First-principles data

compound & space group & system & functional & result \\
\hline
BaSi2O5 & Pnma & O 1s core level & HSE06 hybrid DFT & BE relative to the VBM 527.67 eV \\
Ga3AlP4 & I-42m, #121 & P 2p level, reference: CoP, in space group 62 & r2SCAN meta-GGA & BE relative to the VBM 127.75 eV; core-level ΔE_b -1.75 eV; initial-state contribution to the binding energy shift -2.31 eV; relaxation contribution to the binding energy shift 0.56 eV \\
palmierite-type Ba3Nb2O8 & R-3m, #166 & Ba 3d level, reference: barium, in space group 229 & r2SCAN meta-GGA & BE relative to the VBM 777.83 eV; core-level ΔE_b -2.67 eV; initial-state contribution to the binding energy shift -4.72 eV; relaxation contribution to the binding energy shift 2.05 eV \\
Mg3MoN4 & Pmn21, #31 & Mo 3d5/2 level & HSE06 hybrid DFT & BE relative to the VBM 227.52 eV \\